Computed values

formula; symmetry; case; functional; remark; result
W2VMoSi8; P-1; -; r2SCAN; -; D(E) averaged from about 0.4 eV below to about 0.4 eV above E_F 0.236 states/eV per atom
C15 Al2Ca; Fd-3m; La(Ca), La doping level: 12.5%; PBE+D4; -; D(E) averaged from about 0.4 eV below to about 0.4 eV above E_F 0.501 states/eV per atom
TaMoSe4; P-3m1; Cl substituting for Se (site 2 of 4), 1 in 24; PBE+D3(BJ); -; D(E) averaged from about 0.4 eV below to about 0.4 eV above E_F 0.320 states/eV per atom
Pb3C2Ge; P3m1; neutral Pb vacancy (next to 3 C), 24-atom cell; PBE; -; D(E) averaged from about 0.4 eV below to about 0.4 eV above E_F 0.389 states/eV per atom
monoclinic Al3C5Ta3; Cm; -; PBE; -; D(E) averaged from about 0.4 eV below to about 0.4 eV above E_F 0.281 states/eV per atom
orthorhombic ordered Hf0.25Ti0.75N; Cmmm; Zr(Ti) (site 1 of 2), on 1 of 12 sublattice sites; PW91; -; D(E) averaged from about 0.4 eV below to about 0.4 eV above E_F 0.411 states/eV per atom
hexagonal MoN2Ti; P-6m2; -; LAK; -; D(E) averaged from about 0.4 eV below to about 0.4 eV above E_F 0.438 states/eV per atom
monoclinic CGe2Si4; Cm; Ga(Ge) (next to 2 Ge and 2 Si), Ga doping level: 25%; LDA; -; D(E) averaged from about 0.4 eV below to about 0.4 eV above E_F 0.122 states/eV per atom
Hf2CO; R-3m; neutral Hf vacancy, 28-atom cell; PBE; -; D(E) averaged from about 0.4 eV below to about 0.4 eV above E_F 0.243 states/eV per atom
hexagonal CRuZr2; P63/mmc; -; WC; -; D(E) averaged from about 0.4 eV below to about 0.4 eV above E_F 0.636 states/eV per atom
AlB4N4P; R3m, No. 160; Zn at the B position (site 4 of 4), 1 out of 16; PBE; -; D(E) averaged from about 0.4 eV below to about 0.4 eV above E_F 0.071 states/eV per atom
TiMo5; P4/mmm; -; TPSS; -; D(E) averaged from about 0.4 eV below to about 0.4 eV above E_F 0.633 states/eV per atom
PbSnSSe; P3m1; Cl substituting for Se, 1 in 9; rev-vdW-DF2; doubtful; D(E) averaged from about 0.4 eV below to about 0.4 eV above E_F 0.135 states/eV per atom
cubic AsNb3; Pm-3n; -; r2SCAN; -; D(E) averaged from about 0.4 eV below to about 0.4 eV above E_F 0.649 states/eV per atom
CoNi3Si8; Cmmm; Au substituting for Ni (site 1 of 2), 1 in 6; PBEsol; -; D(E) averaged from about 0.4 eV below to about 0.4 eV above E_F 0.267 states/eV per atom
MoAl12; Im-3; neutral Mo-on-Al antisite, 26-atom cell; LDA; -; D(E) averaged from about 0.4 eV below to about 0.4 eV above E_F 0.401 states/eV per atom
trigonal ordered NiP0.5As0.5; P3m1; -; LDA; -; D(E) averaged from about 0.4 eV below to about 0.4 eV above E_F 0.552 states/eV per atom
trigonal PtSe2Te2Ti; P3m1; Bi(Te) (site 2 of 4), Bi doping level: 25%; SCAN; -; D(E) averaged from about 0.4 eV below to about 0.4 eV above E_F 0.405 states/eV per atom
Ta2NbN3; P-6; Hf substituting for Nb, 1 in 6; PBE; -; D(E) averaged from about 0.4 eV below to about 0.4 eV above E_F 0.102 states/eV per atom
tetragonal C3GeSi4; P-4m2; neutral V(Si) (next to 4 C), 32 atoms per supercell; PBE; -; D(E) averaged from about 0.4 eV below to about 0.4 eV above E_F 0.172 states/eV per atom
monoclinic HfSi8Ti2Zr; Cm; Nb(Ti), on 1 of 4 sublattice sites; LDA; -; D(E) averaged from about 0.4 eV below to about 0.4 eV above E_F 0.338 states/eV per atom
hexagonal Ge3La2Ru6Si; P-6m2; -; optB88-vdW; -; D(E) averaged from about 0.4 eV below to about 0.4 eV above E_F 0.875 states/eV per atom
rhombohedral BiSScTe2; R3m; -; PBE+D3(BJ); -; D(E) averaged from about 0.4 eV below to about 0.4 eV above E_F 0.287 states/eV per atom
cubic CuLi3; Pm-3m; -; PBE; -; "D(E) averaged from about 0.4 eV below to about 0.4 eV above E_F 0.381 states/eV per atom; shear modulus (VRH average) 11.86 GPa; Hill Young's modulus E_H 30.99 GPa; maximum phonon frequency at Γ (simulation cell) 414.9 cm⁻¹; enthalpy of mixing ΔH_mix with respect to pure Fm-3m lithium and Fm-3m copper 15.98 meV/atom; VRH Poisson's ratio 0.306"
trigonal Ge3SiSn2; P3m1; In(Sn) (site 2 of 2), on 1 of 8 sublattice sites; PBE; -; D(E) averaged from about 0.4 eV below to about 0.4 eV above E_F 0.139 states/eV per atom
trigonal C2SiTa; P3m1; neutral Si(Ta) (site 1 of 3), 36 atoms per supercell; PBE; -; D(E) averaged from about 0.4 eV below to about 0.4 eV above E_F 0.335 states/eV per atom
A15 V3Ge; Pm-3n; Ga substituting for Ge, 1 in 8; r2SCAN+D3(BJ)-ATM; -; D(E) averaged from about 0.4 eV below to about 0.4 eV above E_F 1.214 states/eV per atom
HfNbS4; P-3m1; neutral S vacancy (next to 3 Nb), 24-atom cell; PBE+D3(BJ); -; D(E) averaged from about 0.4 eV below to about 0.4 eV above E_F 0.320 states/eV per atom
rhombohedral CN4Zr5; R-3m; neutral V(N) (site 2 of 2), 30 atoms per supercell; PBEsol; -; D(E) averaged from about 0.4 eV below to about 0.4 eV above E_F 0.306 states/eV per atom
L12 Pt3Fe; Pm-3m; -; PBEsol; doubtful; "D(E) averaged from about 0.4 eV below to about 0.4 eV above E_F 1.017 states/eV per atom; spin polarization near the Fermi level -33.26 %"
orthorhombic ordered Ta0.5Nb0.5W6; Cmmm; -; SCAN; doubtful: the average over energy may be far from the value at the Fermi level itself, and can even change the other way; D(E) averaged from about 0.4 eV below to about 0.4 eV above E_F 0.420 states/eV per atom
parkerite-type Bi2Rh3S2; -; Sn(Bi) (site 1 of 2), Sn doping level: 25%; PBE; -; D(E) averaged from about 0.4 eV below to about 0.4 eV above E_F 0.516 states/eV per atom